Crystal  Space group  Case  Functional  Remark  Result
amorphous mixed oxide of indium, gallium and zinc in the atomic proportions 5:1:6  -  O atom (neighbours Zn at 1.96 Å (which has 4 O), Zn at 2.02 Å (4 O), Zn at 2.08 Å (3 O), In at 2.26 Å (6 O); 2.35 Å from the defect) at an O vacancy (charge 0; the missing O was bonded to 4 Zn; nearest metals Zn at 1.6 Å, Zn at 1.6 Å, Zn at 1.7 Å, Zn at 2.1 Å and Ga at 3.5 Å)  r2SCAN with half a core hole  such values missed their lab check; a learned potential made the glass  shift of the onset of the O K-edge absorption (relative to the same atom without the defect) 0.00 eV; shift of the centroid of the O K-edge absorption (relative to the same atom without the defect) -0.05 eV
dimerized (100) surface of Si₀.₅Ge₀.₅ with (2×1) periodicity and one chlorine atom adsorbed on each dimer atom  -  Cl atom (bonded to Si of the surface; Cl-surface Si 2.11 Å) of reacted Cl2 (split into 2 × Cl (on Si)), adsorbed at an areal density of 0.82/nm²  HSE06 ΔSCF on r2SCAN+rVV10 geometries  not checked against measurements; one random arrangement of the alloy; other products may be lower  core-level Cl 2p3/2 binding-energy shift (relative to Cl bonded to Cl in gaseous Cl2) -3.16 eV
beta-ZrF₄ (-111)  -  reaction Zr(OCH3)2* + F* + CH3OH(g) → Zr(OCH3)3* + HF(g) at a top Zr atom (originally bonded to 6 F), 1.80 nm² slab cell  RPBE//r2SCAN+rVV10  not checked against measurements; a state may be metastable  reaction energy of the ligand's uptake 0.81 eV
Zn/Hf co-substituted wurtzite GaN with cation-site fractions of 8.33% Zn and 8.33% Hf  -  (0001) layer biaxially strained by +2%, one quasi-random Ga₄₀Zn₄Hf₄N₄₈ structure, one polar domain  r2SCAN+rVV10  not checked against measurements  piezoelectric constant e33 1.52 C/m²; piezoelectric constant e31 -0.33 C/m²; piezoelectric constant e15 -0.18 C/m²; piezoelectric constant e31,f of a clamped film -0.83 C/m²
ferroelectric orthorhombic (Pca2_1) Hf₀.₅Zr₀.₅O₂(001) sandwiched between RuAl(110) electrodes under short-circuit conditions  -  8 cation planes thick, ordered alloy, CsCl-type RuAl strained to fit the film, abrupt single-domain model, polarization counted from cubic fluorite, with 1/2 O removed and 1/2 N added for each outermost cation at its top interface, polarized away from the top interface, at the interface that the polarization points away from  r2SCAN+rVV10  not checked against measurements  areal density of contacts from the film's Zr to the electrode's Al 2.5 per nm²; shortest length of contacts from the film's Zr to the electrode's Al 2.89 Å; mean length of contacts from the film's Zr to the electrode's Al 2.98 Å; areal density of contacts from the film's Hf to the electrode's Al 5.0 per nm²; shortest length of contacts from the film's Hf to the electrode's Al 3.01 Å; mean length of contacts from the film's Hf to the electrode's Al 3.22 Å
a single Sn adatom at a B step (with a triangular microfacet) of Cu(111)  -  -  transition-state theory on r2SCAN+rVV10  this method missed its lab check on barriers  rate per path of descending the step by a hop (25 °C) 380 s⁻¹; rate per path of descending the step by a hop (100 °C) 30000 s⁻¹; rate per path of descending the step by a hop (250 °C) 4.4e+06 s⁻¹; rate per path of descending the step by a hop (400 °C) 7e+07 s⁻¹
Ga-Zn-O in the amorphous phase (Ga:Zn at. ratio 1:5)  -  O atom (bonded to 1 Ga and 3 Zn; 2.85 Å from the defect) at interstitial H (charge -1; as H on metal; nearest metals Zn at 1.6 Å, Ga at 2.6 Å, Zn at 2.7 Å, Zn at 3.0 Å and Ga at 3.0 Å)  LAK on r2SCAN geometries  such values missed their lab check; a learned potential made the glass; usually not the lowest form at this charge; includes a lasting rearrangement of the glass  quadrupole coupling C_Q of ¹⁷O 2.82 MHz
W  Im-3m  interstitial-interstitial C–O complex, supercell with 108 lattice sites  RPBE on rescaled r2SCAN geometries  not checked against measurements; the interaction reaches far, so further shells and periodic images may matter  binding energy (of the most stable configuration found, positive if they attract) 0.537 eV